Simulation summary

Within r2SCAN+rVV10//rev-vdW-DF2, the elementary step CHNH* + * → CH* + NH* on Al-terminated NiAl(100) (remark: the same calculation in rev-vdW-DF2 missed its lab check) is found to have a transition-state energy relative to the adsorbed reactant of 1.19 eV.
Within r2SCAN+rVV10//rev-vdW-DF2, the elementary step MoOCl4* → MoOCl3* + Cl* on tetragonal MoSi2(112) (Si termination) with N(CH3)2 pre-adsorbed at 3.2 per nm² (supercell area of 1.24 nm²) (remark: the same calculation in rev-vdW-DF2 missed its lab check on clean surfaces' barriers; the barrier may be too high, as the path starts above the reactants' lowest state; the surface itself rearranges) is found to have a transition-state energy relative to the adsorbed reactant of 0.41 eV, a TS energy vs. gas-phase reactant of -2.76 eV and a change in transition-state energy from the clean surface, with both energies relative to the gas of 0.34 eV.
the reaction HfHF* → HfH* + F* on Hf/N-terminated HfN(100) was studied in RPBE//rev-vdW-DF2, where its transition-state energy relative to the adsorbed reactant equals 1.51 eV.
Within RPBE//rev-vdW-DF2, the reaction Al(C2H5)3* → Al(C2H5)2* + C2H5* on Al/Ru-terminated RuAl(110) is found to have a transition-state energy relative to the adsorbed reactant of 0.31 eV and a TS energy vs. gas-phase reactant of -0.25 eV.